Computed values

| Crystal | Symmetry | System | Theory | Remark | Result |
|---|---|---|---|---|---|
| hexagonal Zr3Al3C5 | P6_3/mmc, No. 194 | - | r2SCAN | doubtful: it includes the strain energy of another functional's geometry | formation energy -0.76 eV/atom |
| CdMg2ZnTe4 | Cm | - | WC | - | theoretical energy gap 1.31 eV |
| rhombohedral BePdF6 | R-3, No. 148 | under biaxial strain of -3.6% in the (0001) plane, other dimensions fixed | revPBE | - | theoretical smallest valence-to-conduction band gap at the same k-point 1.716 eV |
| carbon (C) | - | nanosheet, in-plane ε_xx = ε_yy = +0.8% | r2SCAN | without LO-TO splitting | highest-frequency Γ mode without LO–TO splitting 1551 1/cm |
| hexagonal HfFe6Ge6 | P6/mmm, No. 191 | FM state | PBE | doubtful: it includes the strain energy of another functional's geometry | formation energy -0.21 eV/atom |
| monoclinic NbTi3O8 | C2/m, No. 12 | under biaxial strain of +2.4% in the (001) plane, other dimensions fixed | PBEsol | doubtful | electronic density of states near the Fermi level (within about 0.4 eV) 0.373 states/eV per atom |
| cubic Ni3Ga | Pm-3m, No. 221 | - | MACE-MPA-0 (machine-learned potential) | - | lowest Γ-point phonon frequency excluding acoustic modes (imaginary reported as negative) 158.1 1/cm |
| trigonal ordered ZrS0.5Se1.5 | P3m1, No. 156 | - | GFN1-xTB (tight binding) | doubtful: it relaxed to a cell whose proportions differ from the given one's by over 8% | lowest Γ-point phonon frequency excluding acoustic modes (imaginary reported as negative) 17.10 1/cm |